Simulation summary

DFT (r2SCAN) run on NdMgSn [No. 139] finished: Im ε_inter at ħω = 3 eV = 15, Im ε_inter at ħω = 5 eV = 7.2
DFT (r2SCAN) run on ZrPt2In7 [I4/mmm] finished: Im ε_inter at ħω = 3 eV = 17, Im ε_inter at ħω = 5 eV = 6.5
DFT (r2SCAN) run on Mn₂Fe₃ [No. 123] finished: Im ε_inter at ħω = 0.5 eV = 111, Im ε_inter at ħω = 0.75 eV = 75, Im ε_inter at ħω = 1 eV = 46, Im ε_inter at ħω = 1.25 eV = 40, Im ε_inter at ħω = 1.5 eV = 33, Im ε_inter at ħω = 2 eV = 28
DFT (r2SCAN) run on SrMgPdCu [R3m] finished: Im ε_inter at ħω = 3 eV = 5.3, Im ε_inter at ħω = 5 eV = 2.8
r2SCAN+rVV10 run on Y₄AlSe₂ [No. 63] finished: Im ε_inter at ħω = 0.5 eV = 46, Im ε_inter at ħω = 0.75 eV = 32, Im ε_inter at ħω = 1 eV = 17, Im ε_inter at ħω = 1.25 eV = 16, Im ε_inter at ħω = 1.5 eV = 14, Im ε_inter at ħω = 2 eV = 13
DFT (r2SCAN) run on Ba₂Pt₆GaP [No. 166] finished: Im ε_inter at ħω = 0.5 eV = 66, Im ε_inter at ħω = 0.75 eV = 42, Im ε_inter at ħω = 1 eV = 22, Im ε_inter at ħω = 1.25 eV = 20, Im ε_inter at ħω = 1.5 eV = 14, Im ε_inter at ħω = 2 eV = 18
DFT (r2SCAN) run on La5Au3 [P63/mcm] finished: Im ε_inter at ħω = 3 eV = 5.9, Im ε_inter at ħω = 5 eV = 5.7
DFT (r2SCAN) run on NiRh5Al4 [P4/mmm] finished: Im ε_inter at ħω = 0.5 eV = 32, Im ε_inter at ħω = 0.75 eV = 25, Im ε_inter at ħω = 1 eV = 31, Im ε_inter at ħω = 1.25 eV = 28, Im ε_inter at ħω = 1.5 eV = 27, Im ε_inter at ħω = 2 eV = 23
DFT (r2SCAN) run on Ca6Pd5 [Immm] finished: Im ε_inter at ħω = 3 eV = 4.5, Im ε_inter at ħω = 5 eV = 3.8
DFT (r2SCAN) run on Pt₄Au [No. 166] finished: Im ε_inter at ħω = 0.5 eV = 137, Im ε_inter at ħω = 0.75 eV = 72, Im ε_inter at ħω = 1 eV = 43, Im ε_inter at ħω = 1.25 eV = 36, Im ε_inter at ħω = 1.5 eV = 29, Im ε_inter at ħω = 2 eV = 20
r2SCAN+rVV10 run on NiBi₃ [No. 62] finished: Im ε_inter at ħω = 3 eV = 20, Im ε_inter at ħω = 5 eV = 6.2
DFT (r2SCAN) run on Ta₃MoZn₈ [No. 156] finished: Im ε_inter at ħω = 0.5 eV = 46, Im ε_inter at ħω = 0.75 eV = 38, Im ε_inter at ħω = 1 eV = 36, Im ε_inter at ħω = 1.25 eV = 39, Im ε_inter at ħω = 1.5 eV = 32, Im ε_inter at ħω = 2 eV = 22
r2SCAN+rVV10 run on Au₄GaBi₅ [No. 12] finished: Im ε_inter at ħω = 0.5 eV = 133, Im ε_inter at ħω = 0.75 eV = 75, Im ε_inter at ħω = 1 eV = 56, Im ε_inter at ħω = 1.25 eV = 52, Im ε_inter at ħω = 1.5 eV = 41, Im ε_inter at ħω = 2 eV = 25
DFT (r2SCAN) run on ordered HfIn₀.₅Al₀.₅ [No. 123] finished: Im ε_inter at ħω = 3 eV = 15, Im ε_inter at ħω = 5 eV = 11
DFT (r2SCAN) run on CaMg₃Ag₄ [No. 123] finished: Im ε_inter at ħω = 3 eV = 2.3, Im ε_inter at ħω = 5 eV = 2.7
DFT (r2SCAN) run on La₄RhZn [No. 216] finished: Im ε_inter at ħω = 0.5 eV = 118, Im ε_inter at ħω = 0.75 eV = 70, Im ε_inter at ħω = 1 eV = 56, Im ε_inter at ħω = 1.25 eV = 46, Im ε_inter at ħω = 1.5 eV = 35, Im ε_inter at ħω = 2 eV = 20